Calculated properties

DFT-r2SCAN gives an O atom (bonded to 1 In and 3 Zn; 2.54 Å from the defect) at an O vacancy holding two H (charge 0; as two H on metals; the missing O was bonded to 2 In and 2 Zn; nearest metals In at 2.0 Å, Zn at 2.0 Å, Zn at 2.2 Å, In at 2.7 Å and Ga at 3.3 Å) in InGaZnO₄ quenched into the amorphous state at 3 K ps⁻¹ (remark: such values missed their lab check; a learned potential made the glass) a ¹⁷O quadrupolar coupling constant C_Q of -3.29 MHz and a quadrupolar asymmetry parameter η_Q of 0.68.
optB88-vdW//rev-vdW-DF2 predicts that the reaction SiH2I2* → SiHI2* + H* on Ni-terminated δ-Ni2Si(100) (axes b < a < c) precovered with 5.7 CO per nm² (1.05 nm² cell) (remark: the same calculation in rev-vdW-DF2 missed its lab check on clean surfaces' barriers; the layer rearranges into a higher form than its reference, and a lower one may exist; no saddle was found on the path) has an E_max(proposed path) − E(separately adsorbed products) of 0.22 eV, an apparent barrier along the proposed path, referenced to the gas-phase reactant of -1.66 eV and a highest energy along the proposed pathway minus the clean-surface value, both relative to the gas phase of 0.62 eV.
HISS gives V_O–F complex near the a-Al₂O₃/a-SiO₂ interface (1.2 Å from interface 2 on the amorphous Al₂O₃ side) (remark: one site in one model; not checked against measurements) a binding energy E_b referenced to an isolated F atom, positive for a bound state, with the defect charge unchanged at +1 of 6.87 eV and an energy gain on capture of a free F atom (positive if bound), Fermi level at the a-Al₂O₃ conduction band minimum of 2.55 eV.
HSE06 on r2SCAN geometries gives an O atom (bonded to 2 In and 2 Ga; to 2 In and 1 Ga without the defect; 2.48 Å from the defect) at an O vacancy holding one H (charge -1; as H on metal; the missing O was bonded to 1 In and 3 Ga; nearest metals Ga at 1.7 Å, Ga at 1.9 Å, Ga at 2.2 Å, In at 2.5 Å and Ga at 3.4 Å) in amorphous In-Ga oxide (In:Ga = 1:2) (remark: such values missed their lab check; a learned potential made the glass; it may ionize in a larger cell; metals trap two of the electrons, and in HSE06 such forms are almost never as stable as charge +1) a ¹⁷O quadrupolar coupling constant C_Q of -2.87 MHz.
RPBE on rescaled r2SCAN geometries predicts that interstitial C in WSi2 (space group I4/mmm) (most stable site, C taken from CH4 with release of H2) (remark: not checked against measurements) has a heat of solution without zero-point correction of 5.76 eV and a solution energy including r2SCAN zero-point energy of 5.24 eV.
transition-state theory on r2SCAN+rVV10 predicts that the reaction Nb-O + H2 → Nb-H + H-O of one molecule with one Nb-O bond in non-crystalline Nb₂O₅ (a single typical 1.89 Å bond between the attacked Nb (bound to 7 O) and the leaving O (bound to 2 Nb, bond angle 139°)) (remark: not checked against measurements; a learned potential made the glass; other bonds change too; may be several orders of magnitude too high; the search is unsure in glasses with a metal; reducing the cations instead may be far more favourable; the attacked bond doesn't fully break; no tunnelling or back reaction) has a log10 of the first-order rate constant in s⁻¹ at 25 °C for a molecule adjacent to the bond of -20.3 and a log₁₀ of the pseudo-first-order rate constant per bond in s⁻¹, in equilibrium with gas at 1 bar and 25 °C of -27.2.
DFT-PBEsol predicts that La:ZrO₂ in the antipolar Pbca phase, 12.5 cation% La, with compensating V_O on 3.12% of O sites (coherent with the (001) plane of the polar phase at -2% biaxial strain, in its own most stable orientation, one SQS supercell (Zr₂₈La₄O₆₂)) (remark: not checked against measurements) has a minimum pseudocubic lattice parameter of 5.025 Å, a pseudocubic lattice parameter b_pc, with a_pc ≤ b_pc ≤ c_pc of 5.152 Å and a longest pseudocubic axis of 5.307 Å.
DFT-r2SCAN gives an O atom (bonded to 3 Ga; 3.45 Å from the defect) at an O vacancy (charge +2; the missing O was bonded to 1 In and 2 Ga; nearest metals In at 2.2 Å, Ga at 2.4 Å, Ga at 2.8 Å, In at 2.9 Å and In at 3.4 Å) in amorphous In-Ga mixed oxide with a molar In-to-Ga ratio of 1:1 (remark: such values missed their lab check; a learned potential made the glass; includes a lasting rearrangement of the glass) a ¹⁷O quadrupolar coupling constant C_Q of 4.58 MHz and a quadrupolar asymmetry parameter η_Q of 0.41.
DFT-r2SCAN gives P diffusion along the coincidence interface of Cu(111) with Si-terminated 3C-SiC(111) (matched at 13:9 surface cells, rotated by 13.9°, SiC strained by -1.4% and -1.4%) (remark: this method missed its lab check; an idealized interface) an E_m of the substitutional P–Cu vacancy pair along [1̄01] of 1.43 eV and an E_m of the substitutional P–Cu vacancy pair along [12̄1] of 1.43 eV.
HISS gives oxygen vacancy near the GeO₂/Ge(001) interface (5.1 Å into the amorphous GeO2 from interface 2, total charge 0, reaction: Ge-Ge + a free H atom → Ge• + H-Ge, or a bridge of H) (remark: one path at one site in one model; the start is hardly a minimum; not checked against measurements) an energy barrier from the initial state to the transition state of 0.03 eV and a reaction energy, ΔE of -2.37 eV.
DFT-r2SCAN predicts that Ni on Ga's site at the As core of the perfect 60° dislocation in cubic gallium(III) arsenide (GaAs) (space group F4̄3m, No. 216) (Burgers vector 1/2⟨110⟩, line along ⟨110⟩, glide plane (111), core structure: glide set, with a 5/7 ring and a single period, one defect per 16.0 Å of line) (remark: an electronic state is unsure) has a shortest interatomic distance to Ni at the core in charge state -1 of 2.35 Å, a q_Löwdin(Ni) at the dislocation core, defect charge q = -1 of 0.75 e, a local magnetic moment of Ni at the dislocation core, charge state -1 (Hirshfeld partitioning) of 1.16 Bohr magnetons, a lowest-energy site to core center distance (q = -1) of 2.7 Å and a percentage excess in Voronoi volume, in the pristine core, at its preferred site in charge state -1 of -1.8 %.
DFT-PBEsol gives the polar Pca2₁ phase of Hf₀.₅Zr₀.₅O₂ with 6.25 cat.% Al and compensating vacancies on 1.56% of O sites (coherent with the (001) plane of the polar phase at +1% biaxial strain, in its own most stable orientation, one SQS supercell (Hf₁₅Zr₁₅Al₂O₆₃)) (remark: not checked against measurements) an energy relative to the polar orthorhombic Pca2_1 film of -4.7 meV per formula unit.
r2SCAN-D4/SMD//B3LYP-D4 predicts that the wet-etch step in which H₂SO₄ in water breaks the Sn-O bond of the SnO₂ cluster model Sn(OH)₃-OSn(OH)₃ (explicit solvation by 3 extra waters, 1 molar etchant in preassociated form, bond from metal to entering group formed first) (remark: this method missed its lab check; includes the metal's uptake of water; the metal may hold too few waters; forms with a further bridge, which can be much lower, were left out) has a relative free energy of the product complex (PC) at 25 °C, with the sum of the isolated reactants set to zero of -109.3 kJ mol⁻¹.
rev-vdW-DF2 gives CH2CH2OH adsorbed on Ir(111) precovered with 7.8 Cl per nm² (1.03 nm² cell) (remark: the layer rearranges into a higher form than its reference, and a lower one may exist; the search may have missed a lower arrangement of the layer) a net adsorbate charge (Bader partitioning of the electron density) of 0.05 e, an adsorption-induced work function shift Δφ of -0.40 eV and a maximum harmonic vibrational wavenumber of the adsorbate of 3128 cm-1.
r2SCAN+rVV10//rev-vdW-DF2 predicts that SiBr₂Cl₂ on ZrSi₂(021) (axes c < a < b), Si termination (remark: the same calculation in rev-vdW-DF2 missed its lab check on binding energies) has a free energy of adsorption with harmonic vibrational contributions at 200 °C and 10 Pa of 0.84 eV, a free energy of adsorption with harmonic vibrational contributions at 300 °C and 10 Pa of 1.10 eV and a free energy of adsorption with harmonic vibrational contributions at 400 °C and 10 Pa of 1.35 eV.
DFT-r2SCAN predicts that cubic gallium(III) nitride (GaN) (space group F4̄3m, No. 216) (pure shear stress on the (111) plane in the [11̄0] direction) has a minimum acoustic wave modulus ρv_min² (35% shear strain) of 7.8 GPa.
ωB97M-V/SMD//B3LYP-D4 predicts that germanium-silicon bond oxidation by an aqueous etchant of H₂O₂ plus HCl in the Ge(SiH₃)₃-SiH₃ cluster used to model SiGe (3 additional explicit water molecules, 1 M preassociated etchant, single-step oxidation) (remark: this method missed its lab check; the change with temperature is unreliable; ωB97M-V's barriers for Ge and SiGe are far above those from measured etch rates) has a Gibbs energy of activation at 80 °C taken as the largest increase from the reactants or any preceding minimum of 147.2 kJ mol⁻¹ and a log₁₀(k_TST/s⁻¹) per bond (80 °C, [preassociated etchant] = 1 M) of -8.9.
DFT-r2SCAN gives a Ga atom (bonded to 4 O; 2.53 Å from the defect) at interstitial H (charge -1; as H on metal; nearest metals Ga at 1.6 Å, Ga at 2.0 Å, Ga at 2.5 Å, Ga at 3.1 Å and Zn at 3.4 Å) in amorphous Ga-Zn mixed oxide with a molar Ga-to-Zn ratio of 2:1 (remark: not checked against measurements; a learned potential made the glass; usually not the lowest form at this charge; without the cell's charged background, about 0.2 eV higher per unit of positive charge; with the core hole its sign may differ) a Ga 1s binding energy shift in the initial-state approximation, relative to the Ga mean in the pristine film of 0.61 eV and a Ga 1s binding energy shift in the initial-state approximation, relative to the same atom without the defect of 0.00 eV.
r2SCAN on HSE06 geometries gives the C_O–La_Al center in α-aluminium oxide (space group R3̄c, No. 167) (charge +1, spin 1/2, about C1 symmetry, nucleus: O with 3 Al at 1.82 to 2.14 Å, 2.35 Å from the atom with the most spin) (remark: this charge is never the stable one; in a test radical the isotropic part was over 25% off the all-electron value) a Fermi contact hyperfine coupling a_iso of ¹⁷O of -92.7 MHz and a uniaxial hyperfine constant b of the oxygen-17 nucleus (A∥ = a + 2b) of -21.2 MHz.
PBEsol ΔSCF on r2SCAN+rVV10 geometries predicts that an O atom (bonded to C, and to Hf of the surface; O-C 1.16 Å, O-surface Hf 2.50 Å) of intact adsorbed Co(CO)3(NO) on monoclinic HfO₂(1̄11) hydroxylated to 2.3 bridged and 2.3 terminal OH groups/nm² (areal coverage of 0.76 per square nanometer) (remark: not checked against measurements; a bond of the surface opens) has an O 1s binding energy shift relative to O bonded to C in gas-phase Co(CO)₃(NO) of -1.75 eV.
DFT-r2SCAN predicts that an O atom (bonded to 1 In, 1 Ga and 1 Zn; 2.82 Å from the defect) at an O vacancy holding one H (charge -1; as H on metal; the missing O was bonded to 1 In, 1 Ga and 2 Zn; nearest metals Zn at 1.9 Å, Zn at 2.0 Å, Ga at 2.0 Å, In at 2.2 Å and Zn at 2.8 Å) in In-Ga-Zn oxide (amorphous, 1:3:6 metal atomic ratio) (remark: such values missed their lab check; a learned potential made the glass; it may ionize in a larger cell; metals trap two of the electrons, and in HSE06 such forms are almost never as stable as charge +1) has a ¹⁷O quadrupolar coupling constant C_Q of 2.95 MHz and a quadrupolar asymmetry parameter η_Q of 0.32.
PBEsol ΔSCF on r2SCAN+rVV10 geometries predicts that an Al atom (bonded to O and 2 C, and to O of the surface) of intact adsorbed AlMe2(OiPr) on (101) face of alpha-cristobalite (SiO₂) bearing 4.9 fluorine atoms per square nanometer (areal coverage of 0.61 per square nanometer) (remark: not checked against measurements) has an Al 2p3/2 binding energy shift vs. gaseous dimethylaluminum isopropoxide (reference Al bonded to O and 2 C) of 0.47 eV.
PBEsol on r2SCAN geometries predicts that one impact of a neutral 5 eV O atom on ML MoS₂ (incident along the normal, aimed at a point 0.1 Å from the highest Mo atom, on a line that passes 1.77 Å from S at the top and 1.80 Å from S at the top, slab at 0 K) (remark: not checked against measurements; one trajectory, not a mean) has a residual energy change of the relaxed slab with the O and everything it emitted, at rest, versus the pristine slab and the isolated projectile of -3.99 eV.
HSE06+D3(BJ) predicts that an O vacancy near the interface of amorphous Al2O3 on monolayer WSe2 (1.7 Å into the amorphous Al2O3 from interface 1, at a site bonded to 3 Al) (remark: one site in one model) has a M_tot (spin) for charge state +1 of 1 Bohr magnetons, a d_min(Al–Al) across the vacancy, q = +1 of 3.01 Å and a maximum on-site spin moment from Hirshfeld partitioning, on Al, charge state +1 of 0.30 Bohr magnetons.
harmonic transition-state theory on rev-vdW-DF2 predicts that AlH(CH₃)₂Cl(ads) → AlH(CH₃)₂(ads) + Cl(ads) on Al/Cu-terminated θ-CuAl₂(101) (remark: this method missed its lab check on barriers; a bond is so stretched that an adsorbate may be little more than its pieces) has a log10 of the forward rate coefficient in s⁻¹ at 200 °C of 9.7, a log10 of the forward rate coefficient in s⁻¹ at 300 °C of 10.2 and a log10 of the forward rate coefficient in s⁻¹ at 400 °C of 10.6.
optB88-vdW//rev-vdW-DF2 gives the reaction Ru(hfac)2(CO)2(g) + 6 NH3(g) → Ru(s) + 6 HCN(g) + 6 CO(g) + H2(g) + 12 HF(g) (hfac: hexafluoroacetylacetonate) (remark: this method missed its lab check, putting depositions too far uphill) a ΔE_el for the reaction of 12.19 eV, a Gibbs free energy change at 200 °C for gaseous reactants and products each at 1 bar of -2.90 eV, a Gibbs free energy change at 300 °C for gaseous reactants and products each at 1 bar of -5.70 eV and a Gibbs free energy change at 400 °C for gaseous reactants and products each at 1 bar of -8.49 eV.
DFT-r2SCAN gives Cl substituting for Si at the coincidence interface of Si-terminated CoSi2(111) with Si-terminated 3C-SiC(111) (substituting on the most compressed Si site, one solute atom per 1.10 nm², matched at 9:13 surface cells, rotated by 13.9°, SiC strained by 1.5% and 1.5%) (remark: not checked against measurements; an idealized interface, with no sites tried inside the SiC) a segregation energy relative to a substitutional site in bulk CoSi₂ (negative = favorable segregation) of 0.48 eV.
ωB97M-V//ωB97X-D3(BJ) predicts that gaseous Co(MeCp)(C4H6) (name: (butadiene)(methylcyclopentadienyl)cobalt) (remark: not checked against measurements; the double hybrid and the other functionals disagree) has a first vertical ionization energy of 6.70 eV and an ionization energy (adiabatic) of 6.31 eV.
B3LYP-D4/C-PCM with no outer waters predicts that [ZnI₂(H₂O)₂] dissolved in water (tetrahedral, spin multiplicity 1) has a harmonic frequency of the highest-energy normal mode of 3805 cm-1.
DD-PBE0 on HSE06 geometries predicts that the point defect Zn_Sn in cassiterite (stannic oxide) (charge 0, spin 1, about C2v symmetry, nucleus: Zn with 4 O at 1.98 to 2.08 Å, part of the defect, 2.32 Å from the atom with the most spin) (remark: a lower, rearranged state exists) has a zinc-67 nuclear quadrupole coupling constant (NQCC) of 18.8 MHz and a net spin within the atom's Voronoi cell of -0.006 electrons.
r2SCAN on HSE06 geometries gives F on O's site next to Si on Zr's site in monoclinic ZrO2 (space group P21/c) (charge 0, spin 1/2, on the O site with 4 Zr at a mean 2.21 Å, about C1 symmetry, nucleus: O with 3 Zr at 2.07 to 2.15 Å, 2.85 Å from the atom with the most spin) (remark: this charge is never the stable one; in a test radical the isotropic part was over 25% off the all-electron value) a Fermi contact hyperfine coupling a_iso of ¹⁷O of -28.2 MHz and a uniaxial hyperfine constant b of the oxygen-17 nucleus (A∥ = a + 2b) of -2.64 MHz.
optB88-vdW//rev-vdW-DF2 gives CH2OH adsorbed on Mo(321) precovered with 3.0 (CH3)3CN per nm² (1.67 nm² cell) (remark: the same calculation in rev-vdW-DF2 missed its lab check on clean surfaces; the layer has a lower arrangement that the search missed; the search may have missed a lower arrangement of the layer) a formation energy E_f with respect to gaseous CH₄, H₂O and H₂ of 0.35 eV.